{"formula": "Ni3S2", "sg": "R32", "xc": "PBE", "N(E) within ~0.2 eV of E_F [states/eV per atom]": 0.389}
{"formula": "As1 Li4 P3 Se8", "sg": "Cm", "xc": "r2SCAN", "E_mix (ref. LiAsSe2 and LiPSe2, both C2/m) [meV per atom]": 0.984}
{"formula": "Al3 As1 In2 P4", "sg": "Cm", "case": "Cd-for-In substitution, 1 of 6 replaced", "xc": "PBEsol", "lattice constant a [Å]": 6.923, "cell length b [Å]": 20.02, "length of lattice vector c [Å]": 3.990, "doped-site bond distance d_avg, averaged over the 4 nearest neighbours [Å]": 2.544, "change in cell volume per atom [%]": -0.263}
{"formula": "InAlAsSb", "sg": "R3m", "xc": "PBE", "average volume per atom [Å³/atom]": 30}
{"formula": "Mn3 Sn1", "sg": "P6_3/mmc", "xc": "r2SCAN", "remark": "doubtful", "N(E) within ~0.2 eV of E_F [states/eV per atom]": 0.924, "spin polarisation near the Fermi level [%]": -16.71}
{"formula": "Al2 Ta1 Ti1", "sg": "C2/m", "case": "neutral vacancy on the Ti sublattice (next to 8 Al, 2 Ta and 2 Ti), 36-atom host supercell, chemical potentials taken from the elemental phases", "xc": "r²SCAN+SOC", "remark": "doubtful: it includes the strain energy of another functional's geometry", "formation energy E_f [eV]": 2.4}
{"formula": "TiVO4", "sg": "Cmmm", "case": "(100) surface, 13.0 Å film", "xc": "PBE", "electron work function [eV]": 5.6}
{"formula": "Ge1 N2 O1 Ti1", "sg": "Cc", "xc": "MACE-MPA-0 (machine-learned potential)", "shear modulus (VRH average) [GPa]": 32.39, "Young's modulus E in the Hill approximation [GPa]": 82.22, "maximum zone-centre phonon frequency ω_max of the modelled cell [cm^-1]": 690.2, "E_mix (ref. Ti2N2O and Ge2N2O, both Cmc21) [meV per atom]": 48.95, "Poisson's ratio (Voigt–Reuss–Hill average)": 0.269, "aggregate compressional wave velocity V_P [km/s]": 5.456}
{"formula": "yttrium oxide (Y2O3)", "sg": "R-3c", "case": "(0001) surface, 10.1 Å slab", "xc": "PW91", "EA [eV]": 1.4, "measured": "Y2O3 (Ia-3): electron affinity 1.84 eV"}
{"formula": "Mo1 Si4 W1", "sg": "Cmmm", "xc": "PBEsol", "E_mix (ref. WSi2 and MoSi2, both I4/mmm) [meV per atom]": -1.566, "Poisson's ratio (Voigt–Reuss–Hill average)": 0.165, "aggregate compressional wave velocity V_P [km/s]": 7.739, "polycrystalline transverse sound velocity [km/s]": 4.902, "Debye temperature Θ_D from the average sound velocity [K]": 676.9}
{"formula": "Cd1 Se3 Zn2", "sg": "P3m1", "case": "(11-20) surface, 6.2 Å slab", "xc": "HSE06@PBE", "EA [eV]": 3.8}
{"formula": "Ge3 N8 Si3", "sg": "P-6", "case": "Al-for-Ge substitution, Al doping level: 16.7%", "xc": "PBEsol0", "computed E_gap (HOMO-LUMO) [eV]": 0.000}